Within HSE06, ZrHf4C4N (R3m, #160) is found to have a density of states within about 0.4 eV of the Fermi level of 0.117 states/eV per atom. W2RuAl5 (P4/mmm) was studied in r2SCAN, where its density of states within about 0.4 eV of the Fermi level equals 0.521 states/eV per atom. Co5NiAg2 (Cm) was studied in r2SCAN, where its density of states within about 0.4 eV of the Fermi level equals 0.881 states/eV per atom, its spin polarisation near the Fermi level equals -69.64 % and its largest spin moment on one atom equals 1.939 μB. Within r²SCAN+rVV10, a substitutional arsenic impurity at the nitrogen site (As_N) in AuNi2MgN (P4/mmm, #123) (25% As-doped) is found to have a density of states within about 0.4 eV of the Fermi level of 0.497 states/eV per atom. A substitutional boron impurity at the nitrogen site (B_N) in InTi2N MAX phase (1-in-8 replacement) was studied in N12, where its density of states within about 0.4 eV of the Fermi level equals 0.525 states/eV per atom. Within r2SCAN, a neutral nitrogen interstitial defect (N_i) in NpSbSe (P4/nmm, #129) (24 atoms/cell) is found to have a density of states within about 0.4 eV of the Fermi level of 0.491 states/eV per atom, a spin polarisation near the Fermi level of 75.35 %, a net spin moment of the cell of 30.33 μB and a largest spin moment on one atom of 3.857 μB. Within HSE06, a substitutional hafnium impurity at the titanium site (Hf_Ti) in RuTiSi (Pnma, #62) (1-in-8 replacement) is found to have a density of states within about 0.4 eV of the Fermi level of 0.191 states/eV per atom. A neutral vacant gallium site (Va_Ga) (next to 8 Ga and 4 Sc) in Ga10NiCoSc2 (P4/mmm, #123) (28 atoms/cell) was studied in LDA, where its density of states within about 0.4 eV of the Fermi level equals 0.360 states/eV per atom. A substitutional chlorine impurity at the selenium site (Cl_Se) (site 3 of 5) in Pt2Hf2Se5Te3 (Pm, #6) (1-in-10 replacement) was studied in rVV10, where its density of states within about 0.4 eV of the Fermi level equals 0.274 states/eV per atom. Within HSE06+D3(BJ), MoTaS4 (P1, #1) is found to have a density of states within about 0.4 eV of the Fermi level of 0.332 states/eV per atom. Bi8Ni3Ca4 (P-4m2, #115) was studied in BEEF-vdW, where its density of states within about 0.4 eV of the Fermi level equals 0.675 states/eV per atom. Within HSE06, Ba3RuN3 (P63/m) is found to have a density of states within about 0.4 eV of the Fermi level of 0.614 states/eV per atom. A neutral vacant indium site (Va_In) in Sn5In4 (I4/mmm, #139) (27 atoms/cell) was studied in BEEF-vdW, where its density of states within about 0.4 eV of the Fermi level equals 0.481 states/eV per atom. Within HSE06, a substitutional bromine impurity at the tellurium site (Br_Te) in RuZr6Te2 (P31m, #157) (1-in-6 replacement) is found to have a density of states within about 0.4 eV of the Fermi level of 0.553 states/eV per atom. Within r²SCAN+SOC, a neutral vacant tellurium site (Va_Te) in Zr2BTe (P6_3/mmc, #194) (32 atoms/cell) is found to have a density of states within about 0.4 eV of the Fermi level of 0.485 states/eV per atom. Within SOGGA, a substitutional silver impurity at the indium site (Ag_In) (5-fold site) in GaIn3Mg4Ba2 (C222, #21) (1-in-9 replacement) is found to have a density of states within about 0.4 eV of the Fermi level of 0.613 states/eV per atom.